First-principles data

## 8H-carborundum in #186, applied [11-20]–[1-100] shear of +5.4%
G0W0+BSE results
median optical excitation energy: 7.392 eV

## ordered CuCNSe0.5S0.5 in #156
r²SCAN results
median optical excitation energy: 5.476 eV

## ordered Sr0.5Ca0.5Se2 in #125, at the lattice parameters of SrCaTe4
r²SCAN results
median optical excitation energy: 5.022 eV

## Ti2PtNiSi2 in #160, uniaxial strain ∥ [11-20]: +2.4%
r²SCAN results
median optical excitation energy: 2.933 eV
elastic strain energy: 5.943 meV per atom
stress along the uniaxial loading direction (positive for tension): 5.309 GPa